Computed values

Within PBEsol, Pt1 Sn1 Te4 (No. 10) is found to have a crystal density of 8.470 g/cm3, an average nearest-neighbor distance of 2.762 Å, an average distance from Pt to its 6 nearest neighbors of 2.722 Å and an average distance from Sn to its 6 nearest neighbors of 2.980 Å.
Within r2SCAN, Pb3 Pt6 Sb1 Zn2 (No. 6) is found to have a crystal density of 14.21 g/cm3, an average nearest-neighbor distance of 2.659 Å, a lattice parameter a of 6.969 Å, a cell parameter along the b axis of 5.539 Å, a c of 6.984 Å and an angle between the a and c axes of the conventional cell of 117.6 °.
Sr2BaCd3Pb2Te8 (C2/m) was studied in r2SCAN, where its crystal density equals 6.303 g/cm3, its average nearest-neighbor distance equals 3.184 Å, its lattice parameter a equals 15.88 Å, its cell parameter along the b axis equals 9.209 Å, its c equals 9.184 Å and its angle between the a and c axes of the conventional cell equals 125.1 °.
In3Ga2As2Sb3 (C2) was studied in r2SCAN, where its crystal density equals 5.559 g/cm3, its average nearest-neighbor distance equals 2.580 Å, its lattice parameter a equals 13.86 Å, its cell parameter along the b axis equals 6.217 Å, its c equals 9.767 Å and its angle between the a and c axes of the conventional cell equals 134.8 °.
ordered RuPdSb₀.₇₅As₀.₂₅ (No. 215) was studied in r2SCAN, where its crystal density equals 9.856 g/cm3, its average nearest-neighbor distance equals 2.528 Å, its lattice parameter a equals 5.981 Å, its average distance from Sb to its 8 nearest neighbors equals 2.618 Å and its average distance from As to its 8 nearest neighbors equals 2.509 Å.
Within PBEsol, Co1 Fe1 Ni3 Pt4 (No. 8) is found to have a crystal density of 15.52 g/cm3, an average nearest-neighbor distance of 2.555 Å, a lattice parameter a of 8.186 Å, a cell parameter along the b axis of 3.734 Å, a c of 7.835 Å and an angle between the a and c axes of the conventional cell of 106.8 °.
Hg2ZnCd7S4Se6 (Cm) was studied in r2SCAN, where its crystal density equals 5.711 g/cm3, its average nearest-neighbor distance equals 2.557 Å, its lattice parameter a equals 34.69 Å, its cell parameter along the b axis equals 4.241 Å, its c equals 7.353 Å and its angle between the a and c axes of the conventional cell equals 94.03 °.
Ir2SbAsS2 (P21) was studied in HSE06, where its crystal density equals 10.35 g/cm3, its average nearest-neighbor distance equals 2.386 Å, its lattice parameter a equals 5.913 Å, its cell parameter along the b axis equals 5.914 Å, its c equals 5.922 Å and its angle between the a and c axes of the conventional cell equals 91.19 °.
SrPb5Te6 (P-31m) was studied in r2SCAN, where its crystal density equals 7.273 g/cm3, its average nearest-neighbor distance equals 3.292 Å, its lattice parameter a equals 7.932 Å, its c equals 7.917 Å, its average distance from Sr to its 6 nearest neighbors equals 3.335 Å and its average distance from Pb to its 6 nearest neighbors equals 3.296 Å.
Within r2SCAN+D3(BJ), bismuth selenide chloride (BiSeCl) (No. 62) is found to have a crystal density of 6.405 g/cm3, an average nearest-neighbor distance of 2.817 Å, a lattice parameter a of 7.141 Å, a cell parameter along the b axis of 4.020 Å, a c of 11.68 Å and an average distance from Se to its 3 nearest neighbors of 2.802 Å.
MgAgPdZn (Pmmm) was studied in PBEsol, where its crystal density equals 8.232 g/cm3, its average nearest-neighbor distance equals 2.732 Å, its average distance from Ag to its 12 nearest neighbors equals 2.799 Å and its average distance from Pd to its 12 nearest neighbors equals 2.799 Å.
Co4 Cr1 Fe3 (No. 42) was studied in PBEsol, where its crystal density equals 9.336 g/cm3, its average nearest-neighbor distance equals 2.404 Å, its lattice parameter a equals 4.868 Å, its cell parameter along the b axis equals 7.810 Å, its c equals 8.519 Å and its average distance from Cr to its 12 nearest neighbors equals 2.430 Å.
Ga4 La3 Pt4 (No. 71) was studied in PBEsol, where its crystal density equals 10.79 g/cm3, its average nearest-neighbor distance equals 2.702 Å, its lattice parameter a equals 4.019 Å, its cell parameter along the b axis equals 4.333 Å, its c equals 26.08 Å and its average distance from Pt to its 3 nearest neighbors equals 2.524 Å.
Within HSE06, Mg3Zn4CdS2Se2Te4 (P1) is found to have a crystal density of 4.534 g/cm3, an average nearest-neighbor distance of 2.507 Å, a lattice parameter a of 5.990 Å, a cell parameter along the b axis of 5.990 Å, a c of 12.04 Å and an average distance from Cd to its 4 nearest neighbors of 2.707 Å.
Within r2SCAN, Hf5 S3 Zr1 (No. 146) is found to have a crystal density of 10.23 g/cm3, an average nearest-neighbor distance of 2.587 Å, a lattice parameter a of 5.965 Å, a c of 17.06 Å, an average distance from Zr to its 3 nearest neighbors of 2.603 Å and an average distance from Hf to its 3 nearest neighbors of 2.591 Å.
Ag2 As1 Bi5 Si4 (No. 1) was studied in r2SCAN, where its crystal density equals 6.744 g/cm3, its average nearest-neighbor distance equals 2.593 Å, its lattice parameter a equals 7.395 Å, its cell parameter along the b axis equals 7.584 Å, its c equals 7.634 Å and its average distance from As to its 4 nearest neighbors equals 2.460 Å.
ordered Si₀.₇₅Ge₀.₂₅C (No. 38) was studied in r2SCAN, where its crystal density equals 3.806 g/cm3, its average nearest-neighbor distance equals 1.878 Å, its lattice parameter a equals 3.112 Å, its cell parameter along the b axis equals 7.514 Å, its c equals 7.648 Å and its average distance from Si to its 4 nearest neighbors equals 1.891 Å.
As2 Sb2 Se1 Te2 (No. 11) was studied in rVV10, where its crystal density equals 5.901 g/cm3, its average nearest-neighbor distance equals 2.871 Å, its lattice parameter a equals 7.205 Å, its cell parameter along the b axis equals 4.181 Å, its c equals 13.81 Å and its angle between the a and c axes of the conventional cell equals 100.3 °.
Bi2 In1 Ni2 Sn1 (No. 132) was studied in r2SCAN, where its crystal density equals 9.649 g/cm3, its average nearest-neighbor distance equals 2.762 Å, its lattice parameter a equals 6.388 Å, its c equals 6.485 Å, its average distance from Sn to its 4 nearest neighbors equals 2.725 Å and its average distance from Bi to its 4 nearest neighbors equals 2.781 Å.
ordered Ba₀.₅Ca₀.₅MgBi₂ (No. 74) was studied in r2SCAN, where its crystal density equals 6.772 g/cm3, its average nearest-neighbor distance equals 3.151 Å, its lattice parameter a equals 6.548 Å, its cell parameter along the b axis equals 6.550 Å, its c equals 24.29 Å and its average distance from Ba to its 12 nearest neighbors equals 3.751 Å.
Be1 Cd2 Se1 Te3 Zn1 (No. 8) was studied in HSE06, where its crystal density equals 5.510 g/cm3, its average nearest-neighbor distance equals 2.532 Å, its lattice parameter a equals 15.97 Å, its cell parameter along the b axis equals 4.318 Å, its c equals 7.535 Å and its angle between the a and c axes of the conventional cell equals 118.0 °.
Ba2DySbS6 (Fm-3m) was studied in PBEsol, where its crystal density equals 4.881 g/cm3, its average nearest-neighbor distance equals 2.695 Å, its lattice parameter a equals 10.07 Å and its average distance from S to its 2 nearest neighbors equals 2.519 Å.
Au6 Cu1 In4 Pd5 (No. 69) was studied in r2SCAN, where its crystal density equals 13.69 g/cm3, its average nearest-neighbor distance equals 2.803 Å, its lattice parameter a equals 8.224 Å, its cell parameter along the b axis equals 8.290 Å, its c equals 15.92 Å and its average distance from Pd to its 12 nearest neighbors equals 2.882 Å.
Within r2SCAN, As1 Ba4 F4 P3 Ru4 (No. 107) is found to have a crystal density of 6.285 g/cm3, an average nearest-neighbor distance of 2.477 Å, a lattice parameter a of 5.823 Å, a c of 18.66 Å, an average distance from P to its 4 nearest neighbors of 2.330 Å and an average distance from As to its 4 nearest neighbors of 2.445 Å.